## Cu (copper) [Fm-3m], atomic Si_ads on the (111) face, step-bound Si* with 1 Cu(foot), 2 Cu(edge) and 2 Cu(terrace) as bonded neighbors, 1 Si* per 7.6 Å of close-packed B step (triangular microfacet), unreconstructed vicinal (332), 11.7 Å terraces
PBEsol results
remark: converged only to about 0.04 eV
WF shift vs. the pristine surface: 0.15 eV